First-principles data

Compound, Symmetry, Case, Functional, Result
Pb4H6Cl10Si4, P-1, -, PET-OMat-S+D3(BJ) (machine-learned potential), bulk modulus 7 GPa
trigonal Mn3 Nb1 Zn8, P3m1, at p = 10 GPa, r2SCAN, volume 13.4 Å³ per atom